## amorphous HfAl2O5, reaction Hf-O + NH3 → Hf-NH2 + H-O of one molecule with one Hf-O bond, at one 2 Å bond picked as typical, with the attacked Hf bonded to 7 O, and the leaving O to 1 Al and 2 Hf at angles of 103° and 121° to the bond
PBE0-D3(BJ) on r2SCAN+rVV10 geometries results
remark: the same calculation in r2SCAN+rVV10 missed its lab check on reaction energies; a learned potential made the glass; other bonds change too; the search is unsure in glasses with a metal; the attacked bond doesn't fully break
ΔE_r with respect to the isolated gas molecule and the empty glass host (exothermic if < 0): 1.44 eV